Q: What does r2SCAN ΔSCF on r2SCAN+rVV10 geometries give for a surface Al atom (bonded to 3 N, and to N of the adsorbate; level with the adsorbate-free surface's top heavy atom; one of 2 alike) beside adsorbed HfCp(NMe2)3 (with a ligand detached from its metal) on clean AlN(10-10) surface (θ = 0.59 nm⁻²) (remark: its lab check passed, but had no case like this; partly dissociated, with a bond stretched by over 18%; at best metastable, as a reacted form is lower)?
A: The binding energy offset of the aluminum 2p3/2 photoemission peak from the substrate's own peak is 0.53 eV, the initial-state contribution to the substrate-referenced aluminum 2p3/2 binding-energy shift is 0.50 eV and the final-state contribution to the Al 2p3/2 core-level shift relative to the substrate peak is 0.03 eV.

Q: What does HSE06 ΔSCF on r2SCAN+rVV10 geometries give for a surface N atom (bonded to 2 H and Si, and to Ga of the adsorbate; donating an H bond to N; 0.1 Å below the adsorbate-free surface's top heavy atom) beside intact adsorbed GaEt3 on Si(100)-2×1 surface saturated with H–Si–Si–NH2 dimers, all oriented the same way within a row (θ = 0.85 nm⁻²) (remark: its lab check passed, but had no case like this)?
A: The binding energy Eb of the nitrogen 1s level with respect to the vacuum level of the surface without adsorbates (calibrated to one measured line) is 402.97 eV.

Q: What does B2GP-PLYP-D3(BJ)//ωB97X-D3(BJ) give for gaseous CrCp(CO)2(NO) (name: dicarbonyl(cyclopentadienyl)(nitrosyl)chromium) (remark: not checked against measurements; the double hybrid and the other functionals disagree)?
A: The ionization energy without geometry relaxation is 9.68 eV, the adiabatic IE is 9.50 eV and the adiabatic electron affinity is -1.13 eV.

Task: estimate the ωB97X-V result for the transition state of the gas-phase reaction MoO2(acac)2 + SiH(NH2)3 → MoH(O)2(acac) + Si(NH2)3(OC(CH3)(CHC(O)(CH3))) (singlet path; second reactant: a molecular model of a hydride on nitride; surface modeled: silicon nitride; acac: acetylacetonate).
Answer: forming Si–O bond length 2.14 Å and Mayer bond order (MBO) of the Si–O bond being formed 0.33

Task: estimate the optB86b-vdW result for a 4-layer stack of H-MoTe2 in AbA BaB AbA BaB stacking (sites lettered from the bottom, anions in capitals) (remark: not checked against measurements; sensitive to the choice of valence shells).
Answer: interlayer binding energy per van der Waals gap 26.14 meV/Å²

Task: estimate the harmonic transition-state theory on RPBE//rev-vdW-DF2 result for the reaction Mo(C6H6)(CO)3* → Mo(cyclo[CCHCHCHCHCH])(CO)3* + H* on Mo(110) precovered with 11.4 O per nm² (simulation cell of 1.75 nm² in the surface plane) (remark: the layer has a lower arrangement that the search missed; the layer rearranges into a higher form than its reference, and a lower one may exist; any barrier to entering the layer is left out).
Answer: log10 of the reactive sticking coefficient at 300 °C, neglecting site blocking by the layer -34.5

Task: estimate the ωB97M-V/C-PCM//B3LYP-D4 result for Nb-O bond breaking by HF2⁻(aq) in Nb2O5 modeled as a NbO(OH)2-ONbO(OH)2 cluster (3 added explicit waters, c(etchant) = 1 mol/L, via initial addition of the new group to the metal) (remark: this method missed its lab check; no saddle was found, so a constrained structure stands in for it; includes the metal's uptake of water; the metal may hold too few waters; forms with a further bridge, which can be much lower, were left out).
Answer: free energy of the third transition state (Nb-O bond breaking) with respect to the isolated reactants at 25 °C -85.1 kJ mol⁻¹

Q: What does HSE06 hybrid DFT give for Si on C's site near the interface of SiO2 on the polar faces of 4H-SiC (model 3) (0.5 Å into the 4H-SiC from interface 2, the C face, (000-1), of 4H-SiC against SiO2, at a site bonded to 4 Si) (remark: one site in one model; includes a wider rearrangement of the stack; not converged with the cell's size; this method missed its lab check)?
A: The vertical (+1 → 0) level relative to the valence band maximum of 4H-SiC is 1.17 eV, the Franck-Condon relaxation energy in charge state 0 after the vertical transition from +1 is 0.54 eV, the vertical (0 → +1) level relative to the valence band maximum of 4H-SiC is 0.15 eV, the Franck-Condon relaxation energy in charge state +1 after the vertical transition from 0 is 0.48 eV and the offset ΔQ of the potential energy minima in the configuration coordinate diagram, +1/0 is 1.2 amu^½ Å.

Task: estimate the RPBE on rescaled r2SCAN geometries result for a free-standing 1.11 nm thick (10-11) film of Ti [P63/mmc] (10 atomic layers, both faces Ti-terminated and cut 0.37 Å above the next layer, 300 K, current along [1-210]) (remark: not checked against measurements; functionals differ widely on its moments).
Answer: ballistic conductance normalised to width 7.74 G₀/nm, area-normalized ballistic conductance 0.532 ×10¹⁵ S/m², conductance per unit cross section relative to bulk in the ballistic limit 0.858, bulk-normalized conductivity (CRTA, same τ as bulk) 0.581 and relative contribution of the higher-conductance spin channel to the ballistic conductance 50 %

Q: What does binary-encounter-Bethe (BEB) theory on Hartree-Fock orbitals with an ωB97M-V threshold give for gaseous BH3(SMe2) (name: (dimethyl sulfide)trihydridoboron) (remark: this method missed its lab check)?
A: The peak electron-impact TICS is 12.2 Å².

Q: What does RPBE//rev-vdW-DF2 give for adsorbed WOF4 on the Si-terminated tetragonal-phase WSi2(112) slab with a preadsorbed CH3 coverage of 4.8 nm⁻² (simulation cell of 1.24 nm² in the surface plane) (remark: the same calculation in rev-vdW-DF2 missed its lab check on clean surfaces; it binds differently on the clean surface)?
A: The ΔE_ads relative to the clean surface (positive = weaker adsorption) is 0.06 eV.

Q: What does r2SCAN+rVV10 give for the reaction Ca-O + NH3 → Ca-NH2 + H-O of one molecule with one Ca-O bond in CaMgSi2O6 (amorphous) (at one 2.36 Å bond picked as typical, with the attacked Ca bonded to 6 O, and the leaving O to 1 Si, 1 Mg and 1 Ca at angles of 104° and 129° to the bond, at the transition state) (remark: a learned potential made the glass; other bonds change too; the attacked bond doesn't fully break)?
A: The imaginary wavenumber ν̃‡ with the spectator glass atoms fixed is 107 cm^-1, the d(Ca–O) between the attacked and leaving atoms is 2.59 Å, the distance between the attacked Ca and the N of the molecule is 2.41 Å, the distance between the attacking molecule's nitrogen and the transferring hydrogen is 1.96 Å and the distance between the leaving O and the transferred H is 1.04 Å.

Task: estimate the r2SCAN meta-GGA result for a single N atom inserted into amorphous Ta50N32O18 (energetically preferred site at half saturation, equilibrated with an ideal N2 gas reservoir, averaged over cells) (remark: not checked against measurements; a site's energy may be too low, if the glass itself settled; a most stable site has a host atom moved to another place, and a lower one may have been missed; a cell of the glass isn't fully settled; a learned potential made the glass).
Answer: log10 of the gas pressure in bar at 25 °C -72.0, log10 of the gas pressure in bar at 100 °C -55.7 and log10 of the gas pressure in bar at 400 °C -26.9

Task: estimate the HSE06 on r2SCAN geometries result for an H atom (neighbours In at 1.97 Å (which has 5 O), In at 2.07 Å (4 O), In at 2.24 Å (3 O); nearest O at 2.53 and 2.64 Å) at an O vacancy holding one H (charge -1; as H on metal; the missing O was bonded to 3 In; nearest metals In at 1.7 Å, In at 2.3 Å, In at 2.5 Å, In at 3.0 Å and In at 3.0 Å) in amorphous InZnO_x (In/Zn = 2/1) (remark: such values missed their lab check, which had only other elements; a learned potential made the glass; the structure isn't a minimum in HSE06; it may ionize in a larger cell; metals trap two of the electrons, and in HSE06 such forms are almost never as stable as charge +1; the sign means little, as η is near 1).
Answer: ²H C_Q 0.027 MHz and η (EFG) 0.94

Q: What does r2SCAN on HSE06 geometries give for Hf on C's site in C [Fd-3m] (charge -1, spin 1/2, about D2d symmetry, nucleus: C with 4 C at 1.49 to 1.57 Å, 2.6 Å from the atom with the most spin, mean of 8 alike)?
A: The local spin population from Voronoi analysis is 0.016 electrons.

Q: What does HSE06 hybrid DFT give for Sr on Ga's site in beta-Ga2O3 [C2/m] (charge +2, spin 3/2, on the Ga site with 6 O at a mean 2.00 Å, about Cs symmetry, nucleus: O with 3 Ga at 1.92 to 2.07 Å, 5.18 Å from the atom with the most spin) (remark: a lower, rearranged state exists; a state with opposed spins is lower; the ground state is unsure)?
A: The p-projected spin magnetization within the atom's PAW sphere is 0.370 electrons.

Task: estimate the PBEsol ΔSCF on r2SCAN+rVV10 geometries result for a surface Hf atom (bonded to 5 O, and to O of the adsorbate; 0.8 Å below the adsorbate-free surface's top heavy atom; one of 2 alike) beside intact adsorbed Si(OEt)4 on bare monoclinic-phase HfO2 (001) substrate (θ = 0.95 nm⁻²) (remark: its lab check passed, but had no case like this; the surface is metastable, as it has a lower form; partly dissociated, with a bond stretched by over 18%; at best metastable, as a reacted form is lower; less sure for a transition metal in a compound).
Answer: binding energy offset of the hafnium 4f7/2 photoemission peak from the substrate's own peak 0.02 eV

Q: What does LAK on r2SCAN geometries give for an O atom (bonded to 4 In; 2.86 Å from the defect) at an O vacancy holding two H (charge 0; as two H on metals; the missing O was bonded to 3 In and 1 Zn; nearest metals Zn at 1.9 Å, In at 2.1 Å, In at 2.2 Å, In at 2.8 Å and In at 3.0 Å) in amorphous InZnO_x (In/Zn = 1/1) (remark: such values missed their lab check; a learned potential made the glass)?
A: The ¹⁷O quadrupole coupling C_Q (eQV_zz/h) is -1.26 MHz.

Task: estimate the r2SCAN+rVV10//rev-vdW-DF2 result for the reaction MoH2Cp2* → MoH2(cyclo[CCHCHCHCH])(Cp)* + H* on Si-terminated tetragonal MoSi2(112) precovered with 3.6 N(CH3)2 per nm² (1.65 nm² cell) (remark: the same calculation in rev-vdW-DF2 missed its lab check on clean surfaces' barriers).
Answer: energy barrier for the surface reaction from the adsorbed initial state 1.36 eV and transition-state energy relative to the gas-phase reactant 0.65 eV

Q: What does PBEsol (partly with r2SCAN force constants) + T-matrix and Boltzmann transport give for La on Si's site in 4H-SiC [P63mc] (4H polytype, quasi-cubic (k) Si site, neutral, 1 unpaired electron, 1e20 defects/cm³, averaged over directions) (remark: the same calculation in r2SCAN missed its lab check; leaves out scattering by the defect's spin or reorientation; from a small supercell, whose images affect the defect strongly; the force constants are rough; sensitive to a small gap between the defect's levels)?
A: The 200 K lattice thermal conductivity is 141 W/m·K, the 400 K lattice thermal conductivity is 95.0 W/m·K and the 600 K lattice thermal conductivity is 72.8 W/m·K.

Task: estimate the LDA on r2SCAN+rVV10 geometries result for a metal-ferroelectric-metal stack of (111)-oriented Pca2_1 Hf0.5Zr0.5O2 and Rh(111) electrodes at zero bias (6 cation planes thick, ordered alloy, fcc Rh strained to fit the film, abrupt single-domain model, polarization counted from cubic fluorite, with 1 O removed for each outermost cation at its top interface, polarized toward the top interface) (remark: not checked against measurements).
Answer: out-of-plane electric field in the film (negative when opposite to the polarization) -3.3 MV/cm

Task: estimate the LAK + Landauer transport result for Al at the Σ7 (321)[-111] symmetric tilt grain boundary in fcc Ir (substituting for Ir, 3.62 solute atoms per nm²) (remark: the same calculation in r2SCAN missed its lab check on pure metals' clean boundaries; the solute changed the boundary's structure; may not be converged).
Answer: impurity-induced excess boundary resistance (resistance × area) 0.085 fΩ m², specific resistance (resistance × area) 0.901 fΩ m², electron reflection coefficient R (mean) 64.0 % and Landauer G/A 0.7101 ×10¹⁵ S/m²

Q: What does HSE06 hybrid DFT give for a carbon atom occupying a boron lattice site complexed with a boron monovacancy (C_B–V_B) in c-boron nitride (charge 0, spin 1, about Cs symmetry, nucleus: B with 4 N at 1.51 to 1.58 Å, 3.04 Å from the atom with the most spin, mean of 2 alike) (remark: in a test radical the isotropic part was over 25% off the all-electron value)?
A: The isotropic ¹¹B hyperfine coupling constant is -8.41 MHz and the dipolar hyperfine coupling T of ¹¹B (A∥ = a_iso + 2T) is 1.14 MHz.

Q: What does PBEsol on rescaled r2SCAN geometries give for a single B atom inserted into amorphous Ti37Al27C36 (in one cell, at the most stable site, with nearby atoms C 1.63, Ti 2.32, Ti 2.35, Ti 2.36, Ti 2.38, Ti 2.43, Ti 2.48 Å away, without zero-point energy) (remark: not checked against measurements; a most stable site has a host atom moved to another place, and a lower one may have been missed; a learned potential made the glass)?
A: The ΔE_sol per atom at the most stable site, referenced to α-B (rhombohedral) is -0.78 eV.